Calculated properties

crystal; theory; remark; Young's modulus [GPa]; average CN; mean nearest-neighbour bond distance [Å]; formation energy per atom (E_form) [eV atom⁻¹]; P [GPa]
amorphous C at 3.674 g/cm³; r2SCAN+rVV10; a learned potential made the glass; 1150; 3.96; 1.504; 0.629; 44